Simulation summary

formula	system	method	remark	IR intensity per cell with the field normal to the surface [km/mol]
α-cristobalite SiO2(101) with 4.9 single silanols per nm²	band of the bend of SiH bonded to two N and O (the lower in wavenumber of 2 such; one mode per cell) at the reacting site after the step O-SiMe3* + SiH(NMe2)3 → O-SiH(NMe2)2* + SiMe3(NMe2) (earlier: SiMe3(NMe2) binds at O-H and loses NMe2 as HNMe2), 1.6 nm² cell	rev-vdW-DF2	not checked against measurements; the product may have lower forms	24